First-principles data

According to r2SCAN+D3(BJ), S (P21/c) (+2% biaxial strain in the (010) plane, other dimensions held) (remark: doubtful) has a hole effective mass (harmonic mean over directions) of 1.709 m0.

At the optB86b-vdW level, tetragonal MgY₂ (I4/mmm, No. 139) shows a cell volume per atom of 28.4 Å^3/atom.

According to DFT-LDA, NaLi2MoO4 (I-42m) has a maximum site-projected spin moment of 0.668 μB, a density of states within about 0.4 eV of the Fermi energy of 0.404 states/eV per atom and a spin polarization ratio near the Fermi energy of 39.12 %.

At the SG4 level, Y3Au2Mg3 (P-62m) shows a cell volume per atom of 24.2 Å^3/atom.

According to DFT (PBEsol), tetragonal HfTa₂Zn₃ (P4/mmm, No. 123) has a lowest zone-center optical phonon frequency (negative if imaginary) of 86.52 cm^-1.

At the vdW-DF2 level, monoclinic Hf₂Sn₃Se₁₀ (C2/m, No. 12) ((001) biaxial strain, ε∥ = +1.5%, ε⊥ = 0) shows a density of states within about 0.4 eV of the Fermi energy of 0.276 states/eV per atom.

At the HSE06 hybrid DFT level, monoclinic MgSn₂CdTe₄ (P2/m, No. 10) shows a cell volume per atom of 29.8 Å^3/atom.

According to PBEsol+SOC, MgV2P2O10 (C2/m) (-1% uniaxial strain along [010]) has a magnetic moment per atom of 0.13 μ_B/atom.